crystal	symmetry	method	magnetic moment per atom [Bohr magnetons per atom]
Ta13W3	Amm2	r²SCAN	0.00
O6PbTi2	C2/m	r²SCAN	0.00
Al2GeMn3	C2/m	r²SCAN	0.00
GeO8Ti3	C222	r2SCAN+rVV10	0.00
S4Y3	Cmmm	r²SCAN	0.00
Cr2La3N6	I4/mmm	r²SCAN	0.00
KTaO3 (potassium tantalate)	Pm-3m	r2SCANh	0.00
Cd17Rb2	R-3m	r²SCAN	0.00
CoNbO4	I41md	r2SCAN+rVV10	0.00
P2S6SbTl	P21	r2SCAN+rVV10	0.00
Zr3TiSn4O12	Pm	HSE	0.00
Cu2La2O5	Pbam	r2SCAN+U	0.00